First-principles data

1. Zr6NiInGa (P-6): r²SCAN ΔHf -0.39 eV atom⁻¹
2. GaInSc4C2 (P-6m2, No. 187): r2SCAN-L ΔHf -0.66 eV atom⁻¹
3. In2Al3As3Bi2 (Imm2, No. 44): GGA-PBEsol ΔHf -0.12 eV atom⁻¹
4. Ti2MoZn3 (P4/mmm): r²SCAN ΔHf -0.11 eV atom⁻¹
5. ScLu2S4 (Cm, No. 8): WC (remark: doubtful: it includes the strain energy of another functional's geometry) ΔHf -2.15 eV atom⁻¹
6. AgZrRuRh (F-43m): LDA ΔHf -0.15 eV atom⁻¹
7. Pt4ZnGa3Ge4 (P-43m): r²SCAN ΔHf -0.47 eV atom⁻¹
8. Ag2IrY3 (P-3m1, No. 164): LDA ΔHf -0.55 eV atom⁻¹